- HfO2/SiO2 bilayer on (110) silicon, O atom (bonded to 3 Si at 1.77 to 1.96 Å; 2.0 Å from the defect's centre; 1.0 Å into the amorphous SiO2 from the Si/SiO2 interface at the channel's upper face) at a Si dangling bond (backed by three Si, a centre of the Pb family) (charge +1; 0.5 Å into the Si from the Si/SiO2 interface at the channel's upper face) in a stack: r2SCAN ΔSCF on HSE06 geometries (remark: atoms' shifts narrowly missed their lab check; one small model of the interface) XPS binding-energy shift of O 1s from the same atom's defect-free value 1.54 eV
- InGaZnO4 in P2/m, complex of a vacant indium site and an aluminum-for-zinc substitution, Ga and Zn ordered in rows, charge -2, on the In site with 6 O at 2.15 to 2.21 Å, atom: O with 1 Al at 1.75 Å and 2 In at 2.11 Å, 1.7 Å from the defect: HSE06 ΔSCF on r2SCAN geometries (remark: such values missed their lab check) O 1s XPS chemical shift vs. the equivalent site in the defect-free crystal -1.01 eV, O 1s core-level shift with respect to the site-averaged pristine bulk value -1.25 eV